- amorphous In-Ga-Zn-O (In:Ga:Zn = 4:2:3), O atom (bonded to 2 In and 2 Zn; 2.62 Å from the defect) at an O vacancy holding one H (charge -1; as H on metal; the missing O was bonded to 3 In and 1 Zn; nearest metals In at 1.9 Å, In at 2.2 Å, In at 2.2 Å, In at 2.4 Å and Zn at 2.9 Å): LAK on r2SCAN geometries (remark: such values missed their lab check; a learned potential made the glass; it may ionize in a larger cell; metals trap two of the electrons, and in HSE06 such forms are almost never as stable as charge +1) ¹⁷O quadrupole coupling C_Q (eQV_zz/h) 2.69 MHz
- GaN, substitutional Gd impurity at the Ga site, N_defect = 1E+20 cm-3, zero defect charge: r2SCAN + T-matrix and Boltzmann transport (remark: this method missed its lab check) average phonon-defect relaxation rate 1/τ at 1 THz, force-constant change only 0.19 ns⁻¹, average phonon-defect relaxation rate 1/τ at 1.5 THz, force-constant change only 1.1 ns⁻¹, average phonon-defect relaxation rate 1/τ at 2 THz, force-constant change only 4.1 ns⁻¹, average phonon-defect relaxation rate 1/τ at 3 THz, force-constant change only 52 ns⁻¹, average phonon-defect relaxation rate 1/τ at 4 THz, force-constant change only 90 ns⁻¹, average phonon-defect relaxation rate 1/τ at 6 THz, force-constant change only 24 ns⁻¹
- single Co adatom on the Cu(100) surface alloy with 25 at.% Ni in the outermost layer: transition-state theory on r2SCAN+rVV10 (remark: not checked against measurements; the added element's arrangement is assumed) single-path hopping rate in the most favourable direction at 25 °C 0.041 s⁻¹, single-path hopping rate in the most favourable direction at 100 °C 26 s⁻¹, single-path hopping rate in the most favourable direction at 250 °C 42000 s⁻¹, single-path hopping rate in the most favourable direction at 400 °C 2.5e+06 s⁻¹
- one N atom replacing one O atom in amorphous In-Ga-Zn oxide (In:Ga:Zn atomic ratio 1:1:2), O site, originally CN = 3 with r(O–Ga) = 1.80, 1.88 Å and r(O–Zn) = 1.96 Å: HSE06 (relaxed in HSE06) (remark: a learned potential made the glass; not checked against measurements, and a related check on crystals missed; one site in one model) correlation energy U including structural relaxation 0.51 eV
- gaseous GaF3⁺, doublet, cation of: gallium trifluoride: ωB97X-D3(BJ) zero-point energy correction 0.153 eV
- fluorinated monoclinic ZrO2(-111) surface at a F coverage of 18.0 nm⁻², reaction Zr* + 4 F* + H(Me2amd)(g) → Zr vacancy + ZrF3(Me2amd)(g) + HF(g) (Me2amd = N,N'-dimethylacetamidinate) at a top Zr atom (originally bonded to already come out onto the surface, 6.4 Å from its site, and has 6 F), on a reconstructed surface, cell area 1.33 nm²: r2SCAN+rVV10 (remark: this method missed its lab check on which materials etch; the surface has many rebuilt forms, and lower ones may exist; the surface is metastable, as it has a lower form) overall energy of reaction per atom etched 2.83 eV
- bare W(100), one impact of a neutral 25 eV He atom, incident along the normal, on a line that passes 0.70 Å from W at the top and 1.64 Å from W 1.5 Å below the top, slab at 0 K, depths below the host's highest atom, negative above it: r2SCAN molecular dynamics (remark: one trajectory, not a mean) depth of the impinging particle after 0.4 fs of simulation time -3.42 Å, depth of the impinging particle after 2.2 fs of simulation time -2.77 Å, depth of the impinging particle after 4.1 fs of simulation time -2.12 Å, depth of the impinging particle after 6 fs of simulation time -1.47 Å, depth of the impinging particle after 8.1 fs of simulation time -0.84 Å, depth of the impinging particle after 8.6 fs of simulation time -0.75 Å
- tetragonal BaTiO3, substitutional Sn impurity at the Ba site: DFT-HSE06 (remark: the perfect host is probably unstable at 0 K) zero-phonon line for hole capture in charge state 0 1.72 eV, Franck–Condon relaxation energy on hole trapping by the 0 charge state 1.15 eV, mean phonon energy ħω for hole capture at q = 0 45 meV, lower bound on the HR factor for hole capture at charge 0 25.4, classical NMP hole-capture barrier (initial charge state 0) 0.07 eV
- amorphous WO3 with 4.1 OH/nm² (model of the native oxide on W), reaction O-H* + Ru(tmm)(CO)3 → O-Ru(CO)3(tmm·H)* (Ru(tmm)(CO)3 = tricarbonyl(trimethylenemethane)ruthenium) at a full inhibitor layer of acetic acid (bound by AcOH + OH* → C2H3O2* + H2O; 3.4 per nm²), 1.46 nm² of surface per supercell: rev-vdW-DF2//r2SCAN+rVV10 (remark: not checked against measurements; one patch of a glass that a learned potential made) adsorbed-product state energy with respect to the isolated reactants 0.59 eV
- interstitial carbon at an asymmetric 22° grain boundary in hexagonal close-packed ruthenium, boundary planes (10 -9 -1 7)/(5 -11 6 7), 101 sites prescreened with a machine-learned potential, this one at rank 85 from the most stable, 0.84 solute atoms per square nanometre: DFT-r2SCAN (remark: not checked against measurements) segregation energy E_seg, referenced to the lowest-energy site in bulk Ru (negative means segregation is favorable) 0.04 eV
- single Li adatom on free-standing pristine monolayer h-BN under 2% biaxial tensile strain: r2SCAN+rVV10 (remark: not checked against measurements) out-of-plane migration barrier through the layer from the landing site 5.98 eV
- aqueous cleavage of the Si-Si bond of SiH3-SiH3 (a cluster model of silicon) by water (helped by NH3), 3 additional explicit water molecules, 1 M etchant, associative mechanism: PBE0-D3(BJ)/SMD//B3LYP-D4 (remark: this method missed its lab check) G_rel of the reactant complex (RC) at 25 °C, with the infinitely separated reactants set to zero 27.9 kJ/mol, free energy of TS1 (Si–O formation with H transfer) relative to the isolated reactants at 25 °C 71.9 kJ/mol, free energy of intermediate 1 (adduct) at 25 °C with respect to the separated reactants 66.7 kJ/mol, ΔG(TS2, Si–Si cleavage) vs. separated reactants at 25 °C 82.0 kJ/mol, ΔG of the second intermediate vs. separated reactants (bond broken, new group bound to the center, 25 °C) 63.9 kJ/mol, ΔG(TS3, H transfer) vs. separated reactants at 25 °C 60.9 kJ/mol
- gaseous SiCl2(CH2CH2CH3)(OSiF(OSiH3)2): ωB97X-D3(BJ) total dipole moment 2.10 D
- dissociative ionization of gas-phase PCl2(NCO) by electron impact to give PCl(NCO)⁺ + Cl + 2e⁻: PBE0-D3(BJ)//ωB97X-D3(BJ) (remark: not checked against measurements) thermodynamic energy threshold E_thr at 0 K 11.55 eV
- amorphous TiO2 with 4.1 OH per nm², TiCl4 adsorbed, 1.46 nm² cell, gas at 10 Pa: transition-state theory on optB88-vdW//r2SCAN+rVV10 (remark: not checked against measurements; one patch of a glass that a learned potential made; the adsorbed molecule has a nearly broken bond) lg θeq for molecular adsorption at 250 °C, with no reactions considered -0.9
- a-InGaZnO4 (6.9 OH/nm²), surface In atom (bonded to 5 O; 4.1 Å below the adsorbate-free surface's top heavy atom; one of 2 alike) beside the adsorbed product of the step O-H* + O-Mg(C5H5)* → (O)2Mg* + CpH (earlier: MgCp2 binds at O-H and loses Cp as CpH), adsorption density 0.86 nm⁻²: HSE06 ΔSCF on r2SCAN+rVV10 geometries (remark: its lab check passed, but had no case like this; one small patch, and a learned potential made the glass; the surface is metastable, as it has a lower form; its calibration, in a metal, may not carry over; the product may have lower forms) In 3d5/2 XPS binding energy referred to the vacuum level of the surface before adsorption and calibrated to a single measured peak 449.03 eV
- amorphous In-Ga-Zn-O (In:Ga:Zn = 2:1:2), In atom (neighbours O at 2.09, 2.14, 2.17, 2.18, 2.29 and 2.29 Å; nearest metal Ga at 3.10 Å; 4.94 Å from the defect) at an O vacancy (charge +1; the missing O was bonded to 1 In, 1 Ga and 1 Zn; nearest metals Ga at 1.9 Å, Zn at 2.1 Å, Zn at 2.6 Å, In at 3.0 Å and Ga at 3.7 Å): LAK on r2SCAN geometries (remark: not checked against measurements; a learned potential made the glass; the isotropic part lacks core polarization; this form is never the stable one in HSE06) ¹¹⁵In Fermi contact hyperfine coupling 69.7 MHz, ¹¹⁵In A-tensor principal value (smallest by absolute value) 66.2 MHz, principal ¹¹⁵In hyperfine coupling constant of intermediate magnitude 66.5 MHz, A_max(¹¹⁵In) (hyperfine principal value of largest magnitude) 76.2 MHz
- bare TiN(100), butylsilane adsorbed, 1.16 nm² cell: r2SCAN+rVV10 difference in cell dipole moment, after minus before adsorption (positive if its positive end points outward) -0.05 e Å, work function change ΔΦ on adsorption 0.04 eV, vibrational zero-point term in the adsorption energy 0.04 eV, ΔS_ads^harm at 250 °C, 1 bar -217 J/(mol K)
- β-Si3N4(0001) with 6.0 Si-H/nm² and 6.0 NH/nm², reaction Si-H* + HfCl4 → Si-HfCl3* + HCl, 1.50 nm² of surface per supercell: r2SCAN+rVV10 (remark: this method missed its lab check on barriers) Ea from the adsorbed state 2.32 eV, transition-state level, with the zero of energy at the separated reactants 1.66 eV
- Co in Fm-3m, H trapped at a vacancy, ferromagnetic, H next to 5 Co: RPBE ZPE-uncorrected E_bind(H_i–vacancy) with attraction taken as positive 0.24 eV, ZPE-corrected binding energy of interstitial hydrogen to the vacancy (positive for attraction) 0.26 eV
- T-phase (P42/nmc) HfO2 (001) film with 6 layers of metal ions and vacuum on both sides, 2 adsorbed H2O per face per 25 Å² surface unit cell, indices based on a 3.6 × 3.6 × 5.2 Å unit cell: r2SCAN+rVV10 (remark: not checked against measurements; the film left that phase as it relaxed, and what it became depends on the search; sensitive to the arrangement of H) mean d(cation–H2O) for H2O bonded to 1 cation on the face with lower E_vac 2.40 Å, atoms-in-molecules (AIM) charge averaged over H2O species bonded to 1 cation on the face with the lower-lying vacuum level 0.01 e
- reaction dmbd* → CH3C(CH2)C(CH2)CH2* + H* on Ru/Si-terminated CsCl-type RuSi(110), dmbd: 2,3-dimethylbutadiene: r2SCAN+rVV10//rev-vdW-DF2 (remark: the same calculation in rev-vdW-DF2 missed its lab check) energy barrier for the surface reaction from the adsorbed initial state 0.95 eV, TS energy vs. gas-phase reactant -0.68 eV
- bare α-MoO3(010), ligand transfer O* + MoF6 → O-MoF5* + F*, which hands F to a top Mo atom (originally bonded to 6 O), 1.29 nm² cell: transition-state theory on r2SCAN+rVV10 (remark: not checked against measurements; a higher saddle may lie on the way; a lower path may exist; the slab may be too thin) log10(rate/s⁻¹) per free site, from the gas at 1 Torr and 150 °C -7.2, log10(rate/s⁻¹) per free site, from the gas at 1 Torr and 250 °C -5.7, log10(rate/s⁻¹) per free site, from the gas at 1 Torr and 350 °C -4.6, log10 of the first-order rate constant in s⁻¹ for reaction of the adsorbed reactant at 150 °C -0.4, log10 of the first-order rate constant in s⁻¹ for reaction of the adsorbed reactant at 250 °C 1.8, log10 of the first-order rate constant in s⁻¹ for reaction of the adsorbed reactant at 350 °C 3.4
- gas-phase reaction e + Lu(OH) → OH⁺ + Lu + 2e: ωB97M-V//ωB97X-D3(BJ) (remark: not checked against measurements; an atom's spin-orbit lowering may be too small) thermodynamic energy threshold E_thr at 0 K 18.98 eV